Computed values

Formula, Space group, System, Theory, Remark, Result
hexagonal Sc2TiZn6(10-10) slab, P6/mmm, 12.8 Å film, r2SCAN, -, density of electronic states g(E) within roughly 0.2 eV on either side of the Fermi level 0.598 states/eV per atom; spin polarisation near the Fermi level 1.72 %; highest spin moment of any atom 1.026 μ_B
tetragonal YIr2GaSi, P4/nmm, -, r2SCAN, -, density of electronic states g(E) within roughly 0.2 eV on either side of the Fermi level 0.542 states/eV per atom
monoclinic Mo4ReS8Se2, Cm, "two-dimensional crystal, 2 layers", LDA, "doubtful: the average over energy may be far from the value at the Fermi level itself, and can even change the other way", density of electronic states g(E) within roughly 0.2 eV on either side of the Fermi level 0.518 states/eV per atom
tetragonal V3W5(110) slab, P4/mmm, 8.7 Å film, r2SCAN, doubtful, density of electronic states g(E) within roughly 0.2 eV on either side of the Fermi level 0.651 states/eV per atom
tetragonal TaCoNi2(100) slab, I-4m2, 9.1 Å film, MS-PBEl, -, density of electronic states g(E) within roughly 0.2 eV on either side of the Fermi level 0.994 states/eV per atom
Mg3Y2Au4, -, "slab cut parallel to the (10-10) plane, about 8 Å thick (on the ordered crystal's own axes), with Ag for the outermost Au", PBEsol, doubtful, density of electronic states g(E) within roughly 0.2 eV on either side of the Fermi level 0.559 states/eV per atom
rhombohedral BaCuZn2, R3m, -, PBEsol, -, density of electronic states g(E) within roughly 0.2 eV on either side of the Fermi level 0.592 states/eV per atom; average Fermi velocity 5.217 10⁵ m/s
orthorhombic La3Ni3Ge2(010) slab, Cmcm, 10.3 Å film, HSE06, -, density of electronic states g(E) within roughly 0.2 eV on either side of the Fermi level 0.514 states/eV per atom
orthorhombic AgCuAu2Sn2(001) slab, Immm, 13.5 Å film, rev-vdW-DF2, doubtful, density of electronic states g(E) within roughly 0.2 eV on either side of the Fermi level 0.421 states/eV per atom
orthorhombic Ta2NbAsP2(010) slab, Amm2, 10.0 Å film, vdW-DF2, -, density of electronic states g(E) within roughly 0.2 eV on either side of the Fermi level 0.357 states/eV per atom
trigonal La2Pt3PdSn2, P3m1, -, r²SCAN+SOC, -, density of electronic states g(E) within roughly 0.2 eV on either side of the Fermi level 0.526 states/eV per atom
orthorhombic Pd4Ag(001) slab, Immm, 6.9 Å film, HISS, -, density of electronic states g(E) within roughly 0.2 eV on either side of the Fermi level 0.653 states/eV per atom
Na, Im-3m, "(111) surface, 14.5 Å film", r2SCAN, doubtful, density of electronic states g(E) within roughly 0.2 eV on either side of the Fermi level 0.634 states/eV per atom
MgAl2B6, P6/mmm, "(10-10) surface, 9.1 Å film", HSE06, -, density of electronic states g(E) within roughly 0.2 eV on either side of the Fermi level 0.159 states/eV per atom
triclinic Pd8SnAs2(100) slab, P-1, 8.9 Å film, r2SCAN, -, density of electronic states g(E) within roughly 0.2 eV on either side of the Fermi level 0.410 states/eV per atom
TaPd8, I4/mmm, "(100) surface, 4.1 Å film", HSE06, -, density of electronic states g(E) within roughly 0.2 eV on either side of the Fermi level 0.443 states/eV per atom
Mg3Y2, P4/mmm, "(110) surface, 5.3 Å film", HSE06, -, density of electronic states g(E) within roughly 0.2 eV on either side of the Fermi level 0.674 states/eV per atom
tetragonal SrMg4(001) slab, I4/m, 10.6 Å film, HSE06, -, density of electronic states g(E) within roughly 0.2 eV on either side of the Fermi level 0.572 states/eV per atom
orthorhombic Y2GaSi2, Immm, -, r2SCAN, -, density of electronic states g(E) within roughly 0.2 eV on either side of the Fermi level 0.443 states/eV per atom
RuRh4, R-3m, "(10-11) surface, 9.2 Å film", r2SCAN, -, density of electronic states g(E) within roughly 0.2 eV on either side of the Fermi level 1.362 states/eV per atom
LuPtP, P-6m2, "(11-20) surface, 10.1 Å film", BLYP, -, density of electronic states g(E) within roughly 0.2 eV on either side of the Fermi level 0.343 states/eV per atom
tetragonal Zr5TiZn4, P4/mmm, -, r2SCAN, -, density of electronic states g(E) within roughly 0.2 eV on either side of the Fermi level 0.678 states/eV per atom
tetragonal FePt5(110) slab, P4/mmm, 7.7 Å film, PBEsol, doubtful, density of electronic states g(E) within roughly 0.2 eV on either side of the Fermi level 1.213 states/eV per atom
tetragonal In8Al(100) slab, I4/mmm, 15.2 Å film, HISS, doubtful, density of electronic states g(E) within roughly 0.2 eV on either side of the Fermi level 0.404 states/eV per atom
CoPt3Ni3, Imm2, -, PBEsol, -, density of electronic states g(E) within roughly 0.2 eV on either side of the Fermi level 1.227 states/eV per atom; spin polarisation near the Fermi level -57.04 %; polycrystalline shear modulus in the Voigt-Reuss-Hill approximation 102.1 GPa; E_Hill 269.5 GPa; highest spin moment of any atom 1.921 μ_B; ν_H 0.320
LaAg2Zn2, -, "slab cut parallel to the (100) plane, about 8 Å thick (on the ordered crystal's own axes), with Hg for the outermost Ag", HISS, doubtful, density of electronic states g(E) within roughly 0.2 eV on either side of the Fermi level 0.474 states/eV per atom
tetragonal HfNbIn(110) slab, I4mm, 17.5 Å film, PBEsol, -, density of electronic states g(E) within roughly 0.2 eV on either side of the Fermi level 1.303 states/eV per atom
hexagonal Nb4GeC2Sb(11-20) slab, P-6m2, 8.2 Å film, LDA, -, density of electronic states g(E) within roughly 0.2 eV on either side of the Fermi level 0.699 states/eV per atom
Ti5In, -, "slab cut parallel to the (010) plane, about 12 Å thick, with Sc for the outermost Ti", r2SCAN, -, density of electronic states g(E) within roughly 0.2 eV on either side of the Fermi level 0.828 states/eV per atom; spin polarisation near the Fermi level 16.64 %; highest spin moment of any atom 1.145 μ_B
hexagonal Hf4C2AsTe(11-20) slab, P-6m2, 5.1 Å film, HSE06, -, density of electronic states g(E) within roughly 0.2 eV on either side of the Fermi level 0.477 states/eV per atom
rhombohedral Sc3C, R-3m, -, r²SCAN+rVV10, -, density of electronic states g(E) within roughly 0.2 eV on either side of the Fermi level 1.258 states/eV per atom; average Fermi velocity 1.653 10⁵ m/s
Hf2TaSe6, C2/m, "sheet, 1 layer", rVV10, -, density of electronic states g(E) within roughly 0.2 eV on either side of the Fermi level 0.340 states/eV per atom